Calculated properties

| crystal | symmetry | system | theory | density of states within about 0.4 eV of the Fermi level [states/eV per atom] |
|---|---|---|---|---|
| Zr₂Se | P6₃/mmc | point defect S_Se, 1 out of 8 | r2SCAN+D3(BJ)-ATM | 0.554 |
| MgHf₄N₅ | I4/m | - | revTPSS | 0.203 |
| Y₄AgSeS₂ | P2/m | point defect Cl_S (site 2 of 2), 1 out of 8 | HSE06 | 0.454 |
| Ta₇Nb₅ | Cmmm | - | r2SCAN+SOC | 1.331 |